Q: What does MVS give for Pb7Bi2 (P-31m) (-1.6% biaxial strain in the (0001) plane) (remark: doubtful: the k-mesh, or the interpolation on it, may be too coarse)?
A: The density of states within about 0.2 eV of the Fermi level is 0.632 states/eV per atom.

Q: What does PBEsol+SOC give for WSi (P213)?
A: The density of states within about 0.2 eV of the Fermi level is 0.592 states/eV per atom.

Q: What does PBEsol give for BaMgCu (P4/nmm) (+2% biaxial strain in the (001) plane, other dimensions held)?
A: The density of states within about 0.2 eV of the Fermi level is 0.792 states/eV per atom and the mean in-plane stress, positive in tension is 0.878 GPa.

Task: estimate the r²SCAN-L result for Ga3AlN2As2 (Pm).
Answer: density of states within about 0.2 eV of the Fermi level 0.025 states/eV per atom

Q: What does AM05 give for Co3Si (P63/mmc) (+2% uniaxial strain along [0001])?
A: The density of states within about 0.2 eV of the Fermi level is 1.174 states/eV per atom.

Q: What does PBEsol give for Ta3Ni (Pm-3n) (on the lattice of Ta3Ru) (remark: doubtful: the average over energy may be far from the value at the Fermi level itself, and can even change the other way)?
A: The density of states within about 0.2 eV of the Fermi level is 1.011 states/eV per atom.

Task: estimate the SCAN+rVV10 result for HfTi2Mo2N5 (R3m).
Answer: density of states within about 0.2 eV of the Fermi level 0.498 states/eV per atom

Q: What does BEEF-vdW give for Co5Cu2 (Immm)?
A: The density of states within about 0.2 eV of the Fermi level is 1.080 states/eV per atom, the spin polarisation near the Fermi level is -73.10 % and the largest spin moment on one atom is 1.669 μB.

Q: What does r²SCAN+rVV10 give for 2H-NbS2 (P63/mmc)?
A: The density of states within about 0.2 eV of the Fermi level is 0.884 states/eV per atom.

Task: estimate the MS-B86bl result for Sr6In2O (Fm-3m) (+1% uniaxial strain along [111]).
Answer: density of states within about 0.2 eV of the Fermi level 1.149 states/eV per atom

Task: estimate the PBEsol result for MgPd5Al4 (P4/mmm).
Answer: density of states within about 0.2 eV of the Fermi level 0.340 states/eV per atom

Task: estimate the HSE06 result for NbV5C3 (P31m).
Answer: density of states within about 0.2 eV of the Fermi level 0.306 states/eV per atom

Task: estimate the SG4 result for Mg2TiHg (P4/mmm).
Answer: density of states within about 0.2 eV of the Fermi level 0.877 states/eV per atom, mean Fermi velocity 3.272 10⁵ m/s, shear modulus (Hill average) 35.78 GPa, Young's modulus (Hill average) 92.42 GPa, elastic constant C11 97.28 GPa and elastic constant C12 77.91 GPa

Q: What does PBEsol give for NbW5Mo (Fmm2)?
A: The density of states within about 0.2 eV of the Fermi level is 0.426 states/eV per atom.

Q: What does LDA (VWN) give for A15 V3Co (remark: doubtful: the average over energy may be far from the value at the Fermi level itself, and can even change the other way)?
A: The density of states within about 0.2 eV of the Fermi level is 0.812 states/eV per atom.

Q: What does r²SCAN give for Ta3W3Mo2 (Immm) (+1.2% uniaxial strain along [001])?
A: The density of states within about 0.2 eV of the Fermi level is 0.474 states/eV per atom, the energy relative to the unstrained cell is 2.237 meV/atom and the uniaxial stress, positive in tension is 3.495 GPa.

Task: estimate the r²SCAN+D3(BJ)-ATM result for V2CSb (P63/mmc) (+1.5% biaxial strain in the (0001) plane).
Answer: density of states within about 0.2 eV of the Fermi level 0.923 states/eV per atom, energy relative to the unstrained cell 5.725 meV/atom and mean in-plane stress, positive in tension 4.710 GPa

Q: What does r²SCAN+rVV10 give for Fe2Co3Pt (P-3m1) (+2.4% uniaxial strain along [0001])?
A: The density of states within about 0.2 eV of the Fermi level is 0.699 states/eV per atom, the spin polarisation near the Fermi level is -64.23 % and the largest spin moment on one atom is 2.924 μB.

Q: What does r²SCAN give for Ge5SiC4 (Imm2) (at 9 GPa)?
A: The density of states within about 0.2 eV of the Fermi level is 0.161 states/eV per atom.

Q: What does r²SCAN give for NaFeP (P4/nmm) (at 4.5 GPa)?
A: The density of states within about 0.2 eV of the Fermi level is 0.373 states/eV per atom.

Q: What does PBEsol give for La2PdAgO6 (R-3)?
A: The density of states within about 0.2 eV of the Fermi level is 0.728 states/eV per atom.

Task: estimate the vdW-DF-C09 result for V2Sb (I4/mmm).
Answer: density of states within about 0.2 eV of the Fermi level 0.942 states/eV per atom and mean Fermi velocity 3.141 10⁵ m/s

Q: What does PBEsol give for tetragonal YC2 (I4/mmm) (+5.4% shear strain between [100] and [001])?
A: The density of states within about 0.2 eV of the Fermi level is 0.252 states/eV per atom, the mean Fermi velocity is 9.324 10⁵ m/s, the energy relative to the unstrained cell is 0.947 meV/atom and the shear stress is 0.368 GPa.

Q: What does r²SCAN give for In3Ga2AsSb4 (R3m) (+1% biaxial strain in the (0001) plane, other dimensions held)?
A: The density of states within about 0.2 eV of the Fermi level is 0.030 states/eV per atom, the energy relative to the unstrained cell is 2.172 meV/atom and the mean in-plane stress, positive in tension is 1.130 GPa.

Task: estimate the TPSS result for B2 NiTi (Pm-3m) (at 8 GPa).
Answer: density of states within about 0.2 eV of the Fermi level 1.330 states/eV per atom and mean Fermi velocity 3.564 10⁵ m/s

Q: What does TPSS give for Si4CSn3 (R3m) (at 3 GPa)?
A: The density of states within about 0.2 eV of the Fermi level is 0.180 states/eV per atom.

Task: estimate the PBEsol+D3(BJ) result for δ-AuSn (-2% biaxial strain in the (0001) plane).
Answer: density of states within about 0.2 eV of the Fermi level 0.336 states/eV per atom, mean Fermi velocity 11.24 10⁵ m/s and mean in-plane stress, positive in tension -3.524 GPa

Q: What does HSE06 give for Sr2CdGeN (P21/m) (-1% biaxial strain in the (001) plane)?
A: The density of states within about 0.2 eV of the Fermi level is 0.347 states/eV per atom, the energy relative to the unstrained cell is 1.567 meV/atom and the mean in-plane stress, positive in tension is -1.065 GPa.

Task: estimate the PBEsol result for Li7Al (P-1) (on the lattice of Ag7Al).
Answer: density of states within about 0.2 eV of the Fermi level 0.379 states/eV per atom

Q: What does MS-PBEl give for La2Pd4GaAl3 (P-4m2) (-3.6% uniaxial strain along [001], other dimensions held)?
A: The density of states within about 0.2 eV of the Fermi level is 0.590 states/eV per atom and the uniaxial stress, positive in tension is -5.328 GPa.

Q: What does r²SCAN give for Nb2Ti3N5 (P-6m2)?
A: The density of states within about 0.2 eV of the Fermi level is 0.231 states/eV per atom, the spin polarisation near the Fermi level is -61.07 % and the largest spin moment on one atom is 0.702 μB.

Q: What does HSE06 give for Hf2Co6C (Fm-3m)?
A: The density of states within about 0.2 eV of the Fermi level is 0.204 states/eV per atom, the spin polarisation near the Fermi level is 59.84 % and the largest spin moment on one atom is 0.600 μB.